Computed values

Crystal  Case  Functional  Remark  Molecular ΔE_ads (negative for binding) [eV]
amorphous HfO2 with no terminating surface groups  bis(ethylbenzene)molybdenum adsorbed, 1.19 nm² cell  rev-vdW-DF2//r2SCAN+rVV10  this method missed its lab check on desorption; crowded by its periodic images; one patch of a glass that a learned potential made  -1.29